Simulation summary

Q: What does r2SCAN+rVV10 give for a (100) slab of SrGe$_2$P$_2$ [No. 105]?
A: The ionization potential is 2.63 eV.

Q: What does r2SCAN meta-GGA give for the (001) surface of AlF3 [C2/m]?
A: The ionization potential is 11.11 eV.

Q: What does r2SCAN+rVV10 give for a (001) slab of Ruddlesden-Popper distrontium titanate [No. 139]?
A: The ionization potential is 4.24 eV.

Task: estimate the r2SCAN meta-GGA result for the (010) surface of CuBSeS [Cc].
Answer: ionization potential 5.35 eV

Task: estimate the r2SCAN meta-GGA result for a (123) slab of Ba$_6$Mg$_7$F$_{26}$ [No. 71].
Answer: ionization potential 8.18 eV

Q: What does r2SCAN meta-GGA give for the (11-1) surface of HgCdO2 [C2/m]?
A: The ionization potential is 5.32 eV.

Q: What does r2SCAN meta-GGA give for a (10-14) slab of Ba$_2$CuO$_2$Cl [No. 166]?
A: The ionization potential is 3.45 eV.

Q: What does r2SCAN meta-GGA give for the (011) surface of Sm3TaO7 [C2221] (remark: 4f levels left out)?
A: The ionization potential is 6.17 eV.

Q: What does r2SCAN meta-GGA give for a (110) slab of Ga$_3$O$_3$N [No. 44]?
A: The ionization potential is 5.45 eV.

Task: estimate the r2SCAN meta-GGA result for a (10-2) slab of K$_6$Si$_2$O$_7$ [No. 14].
Answer: ionization potential 3.40 eV

Q: What does r2SCAN meta-GGA give for a (100) slab of rock salt zinc(II) oxide?
A: The ionization potential is 5.23 eV.
In the lab, ZnO (P63mc) shows an ionisation energy of 8 eV (approximate).

Task: estimate the r2SCAN meta-GGA result for a (101) slab of lithium metaplumbate (Li$_2$PbO$_3$) [No. 15].
Answer: ionization potential 6.12 eV